Within DFT (PBE), layered LiCoO2 [R-3m] (+1% biaxial strain in the (0001) plane) is found to have a strain energy of 1.857 meV atom⁻¹ and a mean in-plane stress (negative in compression) of 3.946 GPa.

CdZnSi<sub>2</sub>O<sub>6</sub> [#146] (under biaxial strain of +4.5% in the (0001) plane) was studied in r2SCAN meta-GGA, where its strain energy equals 57.38 meV atom⁻¹ and its mean in-plane stress (negative in compression) equals 20.05 GPa.